Within harmonic transition-state theory on rev-vdW-DF2, the CH3C(O)O* + O* → CH2C(O)O* + OH* step on the (211) surface of Rh (remark: this method missed its lab check on barriers) is found to have a log10 k_fwd (s⁻¹ per site, unit coverages) at 200 °C of -3.1, a log10 k_fwd (s⁻¹ per site, unit coverages) at 300 °C of -0.6, a log10 k_fwd (s⁻¹ per site, unit coverages) at 400 °C of 1.3 and a log10(k_rev/s⁻¹) at 300 °C, per site at unit coverages of 2.2.
Within harmonic transition-state theory on rev-vdW-DF2, the reaction SiI3OH* → SiI2OH* + I* on Mo/Si-terminated tetragonal MoSi2(110) (remark: this method missed its lab check on barriers; the barrier may be too low, as DFT didn't follow the whole path) is found to have a log10 kf(200 °C) in s⁻¹ of 11.0, a log10 kf(300 °C) in s⁻¹ of 11.2, a log10 kf(400 °C) in s⁻¹ of 11.4, a log10(k_rev/s⁻¹) at 300 °C, per site at unit coverages of 3.6 and a log10 of the reactive sticking coefficient at 300 °C of 0.0.